Computed values

formula	symmetry	theory	bulk modulus K [GPa]	experiment
Nb$_{10}$PtAu	#2	r²SCAN	192	-
SiS$_{2}$	#137	r2SCAN+D3(BJ)	38	-
Sc4Au2CuGa	R-3m	PET-OMat-S (machine-learned potential)	92	-
WO3	P4/nmm	GGA-PBEsol	184	WO3 (P21/c): bulk modulus = 27 GPa
La$_{8}$As$_{5}$P	#82	MACE-MPA-0 (machine-learned potential)	55	-
Y$_{4}$AsP$_{2}$Sb	#65	PET-MAD-S 1.6 (machine-learned potential)	74	-
Y$_{3}$Rh$_{2}$NiIn$_{3}$	#189	PET-OMat-S (machine-learned potential)	87	-
BaSrSn$_{2}$F$_{12}$	#166	PET-MAD-S 1.6 (machine-learned potential)	59	-